{"formula": "PbPrO2Cl", "sg": "P21/m", "xc": "r²SCAN", "number of electrons in occupied 2p states per O atom": 4.9, "occupied O 2p band centre relative to the VBM [eV]": -2.00, "number of electrons in occupied 3p states per Cl atom": 5.5, "occupied Cl 3p band centre relative to the VBM [eV]": -2.94}
{"formula": "Rb2FeGeF6", "sg": "Immm", "xc": "r²SCAN+U", "number of electrons in occupied 4p states per Ge atom": 0.8, "occupied Ge 4p band centre relative to the VBM [eV]": -6.18, "number of electrons in occupied 2p states per F atom": 5.7, "occupied F 2p band centre relative to the VBM [eV]": -4.92}
{"formula": "C26H26Br2O2P2", "sg": "P-1, no. 2", "xc": "r²SCAN+rVV10", "number of electrons in occupied 2p states per C atom": 2.9, "occupied C 2p band centre relative to the VBM [eV]": -4.59, "number of electrons in occupied 1s states per H atom": 0.7, "occupied H 1s band centre relative to the VBM [eV]": -5.69, "number of electrons in occupied 3p states per P atom": 1.8, "occupied P 3p band centre relative to the VBM [eV]": -6.13}
{"formula": "NiCo8Fe2", "sg": "C2/m, no. 12", "xc": "r²SCAN", "number of electrons in occupied 3d states per Fe atom": 6.7, "occupied Fe 3d band centre relative to E_F [eV]": -2.97, "number of electrons in occupied 3d states per Co atom": 7.8, "occupied Co 3d band centre relative to E_F [eV]": -2.88, "number of electrons in occupied 3d states per Ni atom": 8.8, "occupied Ni 3d band centre relative to E_F [eV]": -2.50}
{"formula": "VNpCdO6", "sg": "C2/c, no. 15", "xc": "r²SCAN+U", "number of electrons in occupied 4d states per Cd atom": 9.9, "occupied Cd 4d band centre relative to the VBM [eV]": -7.56, "number of electrons in occupied 6d states per Np atom": 1.5, "occupied Np 6d band centre relative to the VBM [eV]": -3.98, "number of electrons in occupied 5f states per Np atom": 3.8, "occupied Np 5f band centre relative to the VBM [eV]": -1.17}
{"formula": "Pt2PdSrGe2", "sg": "P-3m1, no. 164", "xc": "r²SCAN", "number of electrons in occupied 4d states per Pd atom": 9.3, "occupied Pd 4d band centre relative to E_F [eV]": -3.10, "number of electrons in occupied 5d states per Pt atom": 9.0, "occupied Pt 5d band centre relative to E_F [eV]": -3.74, "number of electrons in occupied 4s states per Ge atom": 1.5, "occupied Ge 4s band centre relative to E_F [eV]": -9.17}
{"formula": "BiSnTi4", "sg": "C2/m, no. 12", "xc": "r²SCAN", "number of electrons in occupied 6s states per Bi atom": 1.6, "occupied Bi 6s band centre relative to E_F [eV]": -11.88, "number of electrons in occupied 6p states per Bi atom": 3.6, "occupied Bi 6p band centre relative to E_F [eV]": -3.71}
{"formula": "Cu3PtLa2", "sg": "Pmm2, no. 25", "xc": "r²SCAN", "number of electrons in occupied 3d states per Cu atom": 9.7, "occupied Cu 3d band centre relative to E_F [eV]": -3.09}
{"formula": "In2ScTlCl6", "sg": "R-3, no. 148", "xc": "r²SCAN+rVV10", "number of electrons in occupied 6s states per Tl atom": 1.9, "occupied Tl 6s band centre relative to the VBM [eV]": -3.38, "number of electrons in occupied 6p states per Tl atom": 0.8, "number of electrons in occupied 3d states per Sc atom": 1.5, "number of electrons in occupied 5s states per In atom": 1.9, "occupied In 5s band centre relative to the VBM [eV]": -1.74}
{"formula": "SrBa3Te2O9", "sg": "P-3m1, no. 164", "xc": "r²SCAN", "number of electrons in occupied 5p states per Ba atom": 5.9, "occupied Ba 5p band centre relative to E_F [eV]": -13.72, "number of electrons in occupied 5s states per Te atom": 1.1, "occupied Te 5s band centre relative to E_F [eV]": -9.87, "number of electrons in occupied 5p states per Te atom": 1.5, "occupied Te 5p band centre relative to E_F [eV]": -6.97}
{"formula": "BeGeSb2", "sg": "I-42d, no. 122", "xc": "r²SCAN+rVV10", "number of electrons in occupied 5p states per Sb atom": 3.2, "occupied Sb 5p band centre relative to the VBM [eV]": -3.27}
{"formula": "CuBiTe2", "sg": "P2/m, no. 10", "xc": "r²SCAN+rVV10", "number of electrons in occupied 6s states per Bi atom": 2.0, "occupied Bi 6s band centre relative to the VBM [eV]": -11.05, "number of electrons in occupied 6p states per Bi atom": 2.6, "number of electrons in occupied 3d states per Cu atom": 9.8, "occupied Cu 3d band centre relative to the VBM [eV]": -2.42, "number of electrons in occupied 5s states per Te atom": 1.8}